Pm-3m PrMg(100) on Pnma SrZrO3(101), fit 2 was studied in r2SCAN+rVV10, where its shortest distance across equals 2.48 Å and its interface dipole equals 0.931 eV.

ZnC2O4 [P21/c] was studied in DFT (r2SCAN), where its electronic permittivity by r2SCAN equals 3.07.

a BaSb2O6(11-20)/LuPO4(110) heterostructure was studied in r2SCAN+rVV10 with HSE06 band edges, where its valence offset (film less substrate) equals -0.963 eV and its conduction offset (film less substrate) equals -4.39 eV.

Within r2SCAN+rVV10 with HSE06 band edges, a CsAu(110)/Ge(100) heterostructure, lattice match 4 is found to have a valence offset (film less substrate) of -0.869 eV and a conduction offset (film less substrate) of -0.470 eV.

Fm-3m PtSn2(111) on P-3m1 ThCu2P2(0001) was studied in r2SCAN+rVV10 with HSE06 band edges (remark: this method failed a lab check: a barrier's change between two metals on one substrate), where its electron barrier equals 0.0490 eV and its hole barrier equals 0.300 eV.

Within DFT (r2SCAN), tin in aluminum at 800 K is found to have a free energy of segregation to grain boundaries of -0.697 eV, a segregation energy at the deepest site of -0.892 eV and a volume added per dissolved atom of 11.1 Å³.

Within r2SCAN+rVV10, a film of Na3OCl(110) on InGaSb2(100) [zincblende (110)], lattice match 2 is found to have a work of separation of 1.03 J/m², a shortest distance across of 1.88 Å and an interface dipole of -3.90 eV.

Within DFT (r2SCAN), orthorhombic La2NiGaSi2 [Imm2] is found to have a shear modulus of 50 GPa and a Young's modulus of 127 GPa.